Computed values

| Crystal | Case | Functional | Remark | Result |
|---|---|---|---|---|
| single indium solute atom on a substitutional site 1.8 Å below the (100) surface of rhodium | - | r2SCAN+rVV10 on rescaled rev-vdW-DF2 geometries | the same calculation in rev-vdW-DF2 missed its lab check on pure metals | E<sub>form</sub>(In_Rh) with respect to InH<sub>3</sub>(g) − 3/2 H<sub>2</sub>(g) and solid Rh -2.45 eV; segregation energy relative to the equivalent site 3.7 Å below the surface (negative if this site is favored) -0.07 eV |
| Zn in place of one Si atom 0.6 Å below the Si-terminated C54-TiSi2(111) surface | axes a < b < c | RPBE on rescaled rev-vdW-DF2 geometries | the same calculation in rev-vdW-DF2 missed its lab check on pure metals; the clean surface is partly reconstructed | E<sub>f</sub>(Zn_Si) with respect to solid Zn and Si 0.55 eV; segregation energy relative to the equivalent site 4.4 Å below the surface (negative if this site is favored) -0.33 eV |